cubic indium(III) oxide, Sc-on-In substitution (Sc_In), In site with C2 symmetry, neutral charge state | r2SCAN meta-GGA | separation between the scandium atom and each of its 2 nearest oxygen atoms: 2.10 Å | Sc–O stretching force constant for the 2 nearest O neighbors: 4.2 eV/Å² | 3rd to 4th shortest Sc–O interatomic distance: 2.15 Å | Sc–O stretching force constant for the 3rd to 4th nearest O atoms: 3.0 eV/Å² | Sc–O distance (5th to 6th nearest O atoms): 2.21 Å | Sc–O stretching force constant for the 5th to 6th nearest O atoms: 1.9 eV/Å²
indium gallium zinc oxide [R3m], Sc-on-In substitution (Sc_In), ordered cell, neutral defect | HSE06 hybrid DFT | separation between the scandium atom and each of its 6 nearest oxygen atoms: 2.15 Å | Sc–O stretching force constant for the 6 nearest O neighbors: 2.4 eV/Å²